Calculated properties

r2SCAN-D4//rev-vdW-DF2 run on sublimation 1/2 Ag2(C10H19N2)2(s) → AgC10H19N2(g) (C10H19N2 has SMILES CC(C)(C)N=C1CCC(C)(C)[N-]1), molecular crystal, space group P21/c, 2 formula units per primitive cell (remark: the same calculation in rev-vdW-DF2 missed its lab check on differences between like compounds) finished: energy of sublimation in the static-lattice approximation = 263.2 kJ mol⁻¹, heat of sublimation at 298 K (approximated as static energy − 2RT) = 258.2 kJ mol⁻¹
rev-vdW-DF2 run on the transition state for diffusion of O into the Al-terminated Al3Ta(110) surface, the most weakly bound atom of an adsorbed layer of 10.0 O atoms/nm² (7 per cell), with the others left on the surface, between its most stable site up to 2.15 Å deep and that 2.15 to 5 Å deep finished: O height above the topmost atoms of the clean surface = -2.86 Å, minimum O–Al interatomic distance = 1.79 Å, minimum O–Ta interatomic distance = 2.07 Å, distance between O and its nearest O neighbour in the adsorbed layer = 4.00 Å, QTAIM charge of O = -1.69 e
r2SCAN+rVV10//rev-vdW-DF2 run on splitting of surface-bound NO into surface-bound N and O atoms on (101̄1)-oriented, Si-terminated hexagonal MoSi₂ (remark: not checked against measurements) finished: reaction energy for separately adsorbed reactants and products = -2.42 eV
r2SCAN-D4//ωB97X-D3(BJ) run on gaseous SeF2, name: selenium difluoride (remark: not checked against measurements) finished: vertical ionization potential = 9.79 eV, adiabatic ionisation potential (AIP) = 9.68 eV, vertical first electron affinity = 0.33 eV, vertical electron detachment energy of the anion = 3.09 eV
r2SCAN meta-GGA run on Ag-decorated (101̄1)[12̄10] symmetric tilt grain boundary in hcp Ru, 1.52 solute atoms per nm² (remark: this method missed its lab check) finished: minimum segregation energy over all sites, relative to the most stable bulk Ru site (negative if bound) = -0.32 eV
ωB97M-V//ωB97X-D3(BJ) run on gaseous SnH2I2, name: dihydridodiiodotin (remark: not checked against measurements) finished: vertical ionization potential = 9.50 eV, adiabatic ionisation potential (AIP) = 9.11 eV, EA_adiab = 1.79 eV
r2SCAN meta-GGA run on am-InGaZnO₄, O atom (bonded to 3 In; 3.67 Å from the defect) at an O vacancy (charge +2; the missing O was bonded to 2 In and 1 Ga; nearest metals Ga at 2.4 Å, In at 2.5 Å, In at 2.5 Å, Ga at 3.0 Å and Zn at 3.1 Å) (remark: such values missed their lab check; a learned potential made the glass) finished: ¹⁷O quadrupolar coupling constant C_Q = 4.31 MHz, EFG asymmetry parameter η = 0.51
transition-state theory on r2SCAN+rVV10 run on bare W(110), tricarbonyl(cycloheptatriene)molybdenum adsorbed on a full inhibitor layer of acetic acid (bound by AcOH → C2H3O2* + ½ H2; 7.4 per nm²), less one molecule per cell,, 1.48 nm² cell (remark: not checked against measurements; with estimated vibrations) finished: log10 of the first-order rate constant for molecular desorption in s⁻¹ at 150 °C = 12.8